Calculated properties

Task: estimate the r2SCAN ΔSCF on r2SCAN+rVV10 geometries result for a Cl atom (in Cl3HOV; bonded to V; one of 2 alike) of the adsorbed product of the step O-H* + VOCl3 → O-VCl3(OH)* on α-cristobalite SiO₂(101) with 4.9 Q³ silanols/nm² (coverage 0.61 per nm²) (remark: its lab check passed, but had no case like this; the product may have lower forms).
Answer: binding energy Eb of the chlorine 2p3/2 level with respect to the vacuum level of the surface without adsorbates (calibrated to one measured line) 204.54 eV